Simulation summary

hydroxylated MgO(111) (13.1 bridging OH/nm²), Cl atom (bonded to Mo; one of 2 alike) of intact adsorbed MoO2Cl2, areal coverage of 1.09 per square nanometer by PBEsol ΔSCF on r2SCAN+rVV10 geometries (remark: its lab check passed, but had no case like this; a bond of the surface opens; less sure, as electrons probably drifted into a level that the hole pulls down) → core-level Cl 2p3/2 binding energy (from the vacuum level of the adsorbate-free surface, calibrated to one measured line) 201.77 eV
monoclinic zirconia (P2_1/c), O_i-Hf_Zr complex, charge +1, spin 1/2, about C1 symmetry, nucleus: Hf with 8 O at 2.04 to 2.81 Å, part of the defect, 2.81 Å from the atom with the most spin by DD-PBE0 on HSE06 geometries (remark: this charge is never the stable one; the isotropic part lacks core polarization) → isotropic ¹⁷⁷Hf hyperfine coupling a 5.40 MHz, axial ¹⁷⁷Hf hyperfine coupling b (A∥ = a + 2b) 2.09 MHz
amorphous HfO2 with 6.7 F per nm², intact adsorbed HfCl4, coverage 0.84 per nm² by r2SCAN on r2SCAN+rVV10 geometries (remark: one small patch, and a learned potential made the glass; the surface is metastable, as it has a lower form; a bond of the surface opens) → shift of the vacuum level by the adsorbate (relative to the adsorbate-free surface) 0.77 eV
ligand dissociation IrO(acac)* → acac* + IrO* on the (100) facet of Ir, acac: acetylacetonate by rev-vdW-DF2 (remark: this method missed its lab check; the barrier may be too low, as DFT didn't follow the whole path) → activation barrier from the adsorbed reactant 1.06 eV
surface reaction CCCC(CF2)O* → CCCC(CF)O* + F* over η2-CuAl(001) (Al/Cu termination, b < c < a setting) by harmonic transition-state theory on rev-vdW-DF2 (remark: this method missed its lab check on barriers; the saddle has no imaginary mode on a rigid slab; the saddle is mainly another motion than the bond's breaking) → log10 of the forward rate constant in s⁻¹ (200 °C) 10.0, log10 of the forward rate constant in s⁻¹ (300 °C) 10.4, log10 of the forward rate constant in s⁻¹ (400 °C) 10.7
clean Si(001)-2×1, band of the antisymmetric Si-C stretch of C bonded to four Si (the higher in wavenumber of 2 such; one mode per cell) at the reacting site after the step Si2H6(g) → Si2H5* + H* (at the two atoms of one dimer (bare Si and bare C)), 2.4 nm² cell by PBEsol (remark: the product may have lower forms) → mean length of the stretching bonds 1.944 Å
β-Si3N4(0001) with NH2 and NH coverages of 6.0 and 6.0 nm⁻², band of the bend of CH bonded to two C and Ru (mixed with the C-C stretch of CH2 bonded to two C; the 4th highest in wavenumber of 7 such; one mode per cell) at the reacting site after the step Ru(chd)(CO)3 → Ru(chd)(CO)2* + CO (chd = 1,3-cyclohexadiene), lateral cell size 1.5 nm² by r2SCAN+rVV10 (remark: not checked against measurements; the product may have lower forms) → infrared intensity (per cell, field normal to the surface) 0.0 km/mol
α-cristobalite SiO2(101) surface with 4.9 single silanol groups per nm², band of the Si-O stretch of OH bonded to Si (mixed with the motion of the slab's own bonds; the higher in wavenumber of 2 such; one mode per cell) at the reacting site before the step O-MoCl4* + H2O → O-MoCl3(OH)* + HCl (earlier: MoCl5 binds at O-H and loses Cl as HCl), lateral cell size 1.6 nm² by rev-vdW-DF2 → mean length of the stretching bonds 1.636 Å